According to PBE+D3(BJ), S₂Se₄Sn₃ (space group No. 146) (at 2 GPa) has a computed band gap of 0.4 eV.
At the r²SCAN level, LuTa3O9 (space group P21/m) (-1.5% biaxial strain in the (100) plane) shows a cell parameter a of 5.259 Å, a length of lattice vector b of 7.310 Å, a c-axis lattice parameter of 8.106 Å, a mass density of 9.193 g/cm3, a mean NN distance of 1.954 Å and a smallest first-neighbour distance of lutetium of 2.284 Å.